DFT results

MACE-MPA-0 (machine-learned potential) predicts that the (10-10) surface of Pt3Pd2Cu (space group P-3m1) (4.7 Å film) has a surface energy σ of 1.7 J/m2.
DSH predicts that Sr substituting for Ba in tetragonal BaTiO3 (space group P4mm) (1 in 8) has a computed max. energy gap near EF of 4.372 eV and a computed energy of the lowest unoccupied state relative to the highest occupied state of 4.372 eV. In the lab, BaTiO3 (P4mm) shows a band gap of 3.1 eV (undoped, approximate).
HSE03 predicts that the (001) face of Pd2Co (space group C2/m) (11.9 Å thick) (remark: doubtful: it includes the strain energy of another functional's geometry) has a surface energy σ of 1.0 J/m2.
HISS gives the (100) face of Cu3Ni (space group I4/mmm) (8.9 Å thick) a workfunction of 4.5 eV.
r²SCAN predicts that Mg3SrBa2O6 (space group C2) has a Hill shear modulus of 42.80 GPa, a VRH-averaged elastic modulus E of 110.5 GPa, an E_mix (ref. BaMgO2 and SrMgO2, both P3121) of 3.758 meV atom⁻¹, a Hill-averaged Poisson ratio of 0.291, a vL (polycrystal) of 5.687 km s⁻¹ and an aggregate shear-wave velocity VS of 3.087 km s⁻¹.
HSE06 predicts that a neutral Mg-on-Ag antisite (site 5 of 5) in Ba2MgAg7 (space group P-4m2) (30-atom cell, from the pure elements) (remark: doubtful: it includes the strain energy of another functional's geometry) has an E_form of 0.3 eV.
HSE06 gives the (001) surface of BaMgO2 (space group Pnma) (12.0 Å film) a valence band maximum below the vacuum level of 5.7 eV.
SG4 predicts that SnNiBa (space group P2_13) has a density of electronic states g(E) within roughly 0.4 eV on either side of the Fermi level of 0.455 states/eV per atom.
PBEsol+DMFT gives a (010)-oriented slab of Fe2Ti4As3 (~11 Å thick ({10-10} of the parent hexagonal lattice), outermost Ti replaced by Zr) a largest screened d-shell local moment in the paramagnetic phase of 1.557 μ_B, a largest equal-time local magnetic moment of any d shell of 2.210 μ_B and a m*/m_band of 2.110.
r²SCAN predicts that Cr substituting for Cu in delafossite LaCuO2 (space group R-3m) (1 in 8) has a ΔE_sub of 0.1 eV.
r²SCAN predicts that the (010) surface of V5Ni (space group Cmmm) (12.0 Å film) has a density of electronic states g(E) within roughly 0.2 eV on either side of the Fermi level of 1.435 states/eV per atom.
PBEsol gives the (100) face of NiPd3 (space group I4/mmm) (3.8 Å thick) a magnetic moment per atom of 0.5 μB/atom.
r2SCAN+rVV10 predicts that FeLiSi2O6 pyroxene (space group C2/c) (remark: not the ground state) has a largest atomic spin magnetic moment of 4.050 μ_B.
r²SCAN predicts that the (100) surface of AgSbS2 (space group Pnma) (12.4 Å film) has a valence band maximum below the vacuum level of 5.7 eV.
r2SCAN+SOC predicts that V_Pt^× (12-fold site) in CuPt3Sc2Si4 (space group P-4m2) (periodic cell with 40 atoms) has a density of electronic states g(E) within roughly 0.4 eV on either side of the Fermi level of 0.407 states/eV per atom.
SCAN+rVV10 predicts that the (111) face of Pt3Mg (space group Pm-3m) (11.3 Å thick) has a computed band gap of 0.0 eV.
HISS gives GaNi2Pt (space group I-4m2) a computed band gap of 0.0 eV.
mBEEF gives the (100) surface of GaAlAs2 (space group Imm2) (9.3 Å film) a conduction band minimum below the vacuum level of 4.9 eV.
r²SCAN gives a (101)-oriented slab of TaAs2 (~10 Å thick) a workfunction of 4.9 eV.
r2SCAN+SOC gives Ag_Pd^× in AgPd2Sr5 (space group Fmmm) (32-atom simulation cell, with respect to the elemental phases) (remark: doubtful: it includes the strain energy of another functional's geometry) an E_form of 0.8 eV.
SOGGA11 predicts that TiSi3TaC5 (space group P3m1) has a density of electronic states g(E) within roughly 0.4 eV on either side of the Fermi level of 0.200 states/eV per atom.
HSE06 gives Te_Br (next to 3 Mn) in a sheet of Mn2PbBr6 (1 of 18 replaced) a valence band maximum below the vacuum level of 6.4 eV.
PET-OMat-S (machine-learned potential) predicts that ordered Mg0.25Cd0.5Hg0.25Se (space group I-42m) has a Hill shear modulus of 15.29 GPa, a VRH-averaged elastic modulus E of 41.13 GPa, an elastic stiffness coefficient c11 of 55.68 GPa, an elastic stiffness coefficient c12 of 38.16 GPa, an elastic stiffness coefficient c13 of 38.17 GPa and an elastic stiffness coefficient c33 of 56.59 GPa.
rVV10 predicts that a sheet of ZrSn2S2Se4 (space group C2/m) (1 layer) has a conduction band minimum below the vacuum level of 5.8 eV.